First-principles data

Task: estimate the LAK + Boltzmann transport with a constant mean free path result for Li3Al2 [R-3m] (r²SCAN geometry) (remark: the same calculation in r2SCAN missed its lab check).
Answer: 1/(e·abs(mean RH)) at 295 K 1.59 ×10²² cm⁻³ and Hall mobility at 295 K normalized to a 1 nm mean free path 2.29 cm²/(V s)

Q: What does HSE06 + Boltzmann transport with a constant mean free path give for Hf2SnC MAX phase (r²SCAN geometry) (remark: the same calculation in r2SCAN missed its lab check)?
A: The 1/(e·abs(mean RH)) at 295 K is 4.47 ×10²² cm⁻³ and the Hall mobility at 295 K normalized to a 1 nm mean free path is 0.995 cm²/(V s).

Task: estimate the r²SCAN + Boltzmann transport with a constant mean free path result for NaPt3B [P6/mmm] (r2SCAN structure) (remark: this method missed its lab check; the bands' parts of the mean Hall coefficient nearly cancel, so unequal scattering could change even its sign).
Answer: 1/(e·abs(mean RH)) at 295 K 14.8 ×10²² cm⁻³ and Hall mobility at 295 K normalized to a 1 nm mean free path 0.316 cm²/(V s)

Q: What does HSE06 + Boltzmann transport with a constant mean free path give for L12 LuPt3 (r²SCAN geometry) (remark: the same calculation in r2SCAN missed its lab check)?
A: The 1/(e·abs(mean RH)) at 295 K is 2.00 ×10²² cm⁻³ and the Hall mobility at 295 K normalized to a 1 nm mean free path is 2.81 cm²/(V s).